Simulation summary

Formula & System & Method & Remark & Result \\
\hline
gas-phase reaction IrCl(CO)2 → IrCl(CO) + CO & - & PBE0-D3(BJ) & not checked against measurements; spin-orbit coupling is treated only roughly & BDE_298 264.9 kJ mol⁻¹; entropy of reaction at 298 K and 1 bar 151 J/(mol K) \\
gas-phase reaction GeMe(NMe2)3 → Ge(NMe2)3 + Me & - & PBE0-D3(BJ) & - & BDE_298 306.1 kJ mol⁻¹; entropy of reaction at 298 K and 1 bar 162 J/(mol K) \\
the gas-phase reaction ZnCl(OH) → Zn(OH) + Cl & - & PBE0-D3(BJ) & - & BDE_298 431.0 kJ mol⁻¹; entropy of reaction at 298 K and 1 bar 129 J/(mol K) \\
gas-phase reaction InMe2(iPr-amd) → InMe2 + iPr-amd & iPr-amd: N,N'-diisopropylacetamidinato & PBE0-D3(BJ) & not checked against measurements & BDE_298 349.2 kJ mol⁻¹; entropy of reaction at 298 K and 1 bar 201 J/(mol K) \\
gas-phase reaction SeH(OEt) → SeH + OEt & - & ωB97M(2)//PBE0-D3(BJ) & not checked against measurements & BDE_298 220.3 kJ mol⁻¹ \\
gas-phase reaction As(NCO)3 → As(NCO)2 + NCO & - & CCSD(T)//PBE0-D3(BJ) & not checked against measurements & BDE_298 316.1 kJ mol⁻¹ \\
gas-phase reaction MnCp(CO)2(NH3) → MnCp(CO)(NH3) + CO & - & ωB97M(2)//PBE0-D3(BJ) & this method missed its lab check; far from the other functionals; a ground state's spin is unsure & BDE_298 262.1 kJ mol⁻¹ \\
gas-phase reaction MoF(OH)4 → MoF(OH)3 + OH & - & PBE0-D3(BJ) & not checked against measurements & BDE_298 330.8 kJ mol⁻¹; entropy of reaction at 298 K and 1 bar 160 J/(mol K) \\
gas-phase reaction RuCpEt(CO)2 → RuCp(CO)2 + Et & - & r²SCAN-D4//PBE0-D3(BJ) & not checked against measurements & BDE_298 203.4 kJ mol⁻¹ \\
gas-phase reaction SnH2I2 → SnH2I + I & - & ωB97M(2)//PBE0-D3(BJ) & - & BDE_298 262.6 kJ mol⁻¹ \\
gas-phase reaction BCl2(NiPr2) → BCl2 + NiPr2 & - & ωB97M(2)//PBE0-D3(BJ) & not checked against measurements & BDE_298 515.6 kJ mol⁻¹ \\
gas-phase reaction HfCl3(NEt2) → HfCl2(NEt2) + Cl & - & PBE0-D3(BJ) & not checked against measurements & BDE_298 508.9 kJ mol⁻¹; entropy of reaction at 298 K and 1 bar 141 J/(mol K) \\